First-principles data

Q: What does ωB97X-D3(BJ) give for the gas-phase ligand exchange TiCpCl3 + Al(CH3)3 → Ti(CH3)Cl3 + Al(CH3)2Cp?
A: The interatomic distance R(Ti-C) of the newly created bond in the first product is 2.01 angstrom, the Ti-C Mayer BO (bond formed, product 1) is 1.20, the Ti Hirshfeld charge (first product) is 0.45 e, the Al–C internuclear separation for the new bond in the second-listed product is 2.26 angstrom, the MBO(Al–C) for the new bond in the second product is 1.88 and the Hirshfeld charge on Al in the second product is 0.50 e.

Q: What does ωB97X-D3(BJ) give for the gas-phase protolysis Ti(CH3)Cl3 + CH3OH → Ti(CH3O)Cl3 + CH4?
A: The r(Ti–C) of the reacting bond in the first reactant is 2.01 angstrom, the MBO(Ti–C) for the reacting bond in the first reactant is 1.20, the Hirshfeld charge q_Ti in reactant 1 is 0.45 e, the reacting H-O bond distance in reactant 2 is 0.96 angstrom and the MBO(H–O) for the reacting bond in the second reactant is 0.98.

Task: estimate the ωB97X-D3(BJ) result for the gas-phase protolysis Ti(CH3)2Cp2 + CH3OH → Ti(CH3O)(CH3)Cp2 + CH4.
Answer: r(Ti–C) of the reacting bond in the first reactant 2.14 angstrom, MBO(Ti–C) for the reacting bond in the first reactant 1.11, Hirshfeld charge q_Ti in reactant 1 0.34 e, reacting H-O bond distance in reactant 2 0.96 angstrom and MBO(H–O) for the reacting bond in the second reactant 0.98

Q: What does ωB97X-D3(BJ) give for the reactant complex (RC) for Ti(CH$_{3}$)Cl$_{3}$ + HN(CH$_{3}$)$_{2}$ → Ti(N(CH$_{3}$)$_{2}$)Cl$_{3}$ + CH$_{4}$ (protolysis, gas phase) (multiplicity = 1)?
A: The Ti-C internuclear distance for the bond broken in going from reactants to products is 2.05 angstrom, the Ti-C Mayer bond order (bond broken by the reaction) is 1.16, the H-N internuclear distance for the bond broken in going from reactants to products is 1.02 angstrom, the H-N Mayer bond order (bond broken by the reaction) is 0.94, the Ti–N separation for the bond created by the reaction is 2.30 angstrom and the Ti–N Mayer BO (bond made in the reaction) is 0.40.